DFT results

Compound  Space group  Case  Method  Result
AuAg2 intermetallic  #139  neutral Ag-site vacancy, 27-atom supercell  r²SCAN  DOS near EF (about ±0.4 eV) 0.251 states/eV per atom
TlCrVI6 (thallium chromium vanadium iodide)  #149  -  HISS  computed Eg 1.80 eV
TaNbMoAl9 intermetallic  #8  neutral Ta on the Al site (next to 8 Al, 3 Mo and 1 Ta), 36-atom supercell  GGA-PBEsol  DOS near EF (about ±0.4 eV) 0.351 states/eV per atom; net spin magnetic moment per cell 0.000 Bohr magnetons; largest local magnetic moment (spin contribution) 0.000 Bohr magnetons
Fe4Pt3Pd2 intermetallic  #12  (0 0 1) surface plane, 15.3 Å thick layer  EAM (force field)  surface energy 3.12 J/m^2
PbTiO3 (lead titanium oxide)  #11  neutral Pb-site vacancy, 30-atom supercell  TPSSh  computed largest Eg near the Fermi energy 1.944 eV; computed energy separation between the highest filled and lowest empty states 1.944 eV
TaW6Mo intermetallic  #123  Nb-for-Ta substitution, 1 out of 4  r²SCAN  length of lattice vector a 4.497 Å; c lattice constant 6.362 Å; average distance from the dopant site to its 8 nearest neighbors 2.762 Å; atomic volume change ΔΩ/Ω0 0.011 %
Ta2CoSi2 (tantalum cobalt silicide)  #12  (1 0 0) surface plane, 16.8 Å thick layer  r²SCAN  electron work function 4.33 eV
CuAgZn4Al2Se8  Cm  -  HSE  E_mix (ref. AgZn2AlSe4 and CuZn2AlSe4, both Pm) 3.216 meV per atom
Cd6SSe5  #65  neutral interstitial H atom, 24-atom cell, chemical potentials of the pure elements  GGA-PBEsol  ΔEf 0.31 eV
Sc5Ti3N8 (scandium titanium nitride)  #166  neutral Ti on the Sc site (site 3 of 3), 32-atom cell, chemical potentials of the pure elements  r²SCAN+D3(BJ)  ΔEf 0.75 eV
Ta4Pt intermetallic  #87  (1 0 0) surface plane, 3.5 Å thick layer  r²SCAN  surface energy 2.48 J/m^2
Mg3Zn9Al2 intermetallic  #71  (0 0 1) surface plane, 11.7 Å thick layer  HSE12s  DOS near EF (about ±0.2 eV) 0.297 states/eV per atom